Calculated properties

## Si self-diffusion along the Σ5 (001) twist grain boundary in diamond-cubic Si, with charge 0
r2SCAN results
remark: not checked against measurements
E$_{m}$ of the Si vacancy along [310]: 1.89 eV
E$_{m}$ of the Si vacancy along [$\bar{1}$30]: 1.89 eV
E$_{m}$^SIA along [310] for Si: 1.00 eV
E$_{m}$^SIA along [$\bar{1}$30] for Si: 1.21 eV